DFT results

[r2SCAN+rVV10] initially clean Si(111)-(2×2) adatom–rest-atom surface after adsorption of 5.2 Br atoms per nm², 1.53 nm² slab cell (remark: a rebuilt layer, which a real surface needn't reach): back bonds broken per computational cell = 7
[r2SCAN+rVV10] SrO-terminated, hydroxylated and reconstructed tetragonal SrTiO₃(001) surface with two-Sr-bridging OH and lattice OH, after exchanging 1.7 OH per nm² for Cl, 1.21 nm² slab cell: back bonds broken per computational cell = 0
[r2SCAN+rVV10] Ge(110), with one H on each top Ge atom, after replacing 0.7 H per nm² by Cl, 1.36 nm² cell: back bonds broken per computational cell = 0